{"formula": "hydrogen interstitial near the heterointerface of an amorphous La2O3 film on amorphous SiO2", "case": "host a-La2O3, depth from interface 1: 4.0 Å, bonded neighbors: 1 O at q = +2, 2 La at q = -1", "xc": "HSE06", "remark": "one site in one model; the H stays a proton, with its electrons on the stack's own atoms; a charge may be bound only by the small cell; this method missed its lab check", "A_iso(139La) of the atom with the highest spin population, q = 0 [MHz]": 154.7}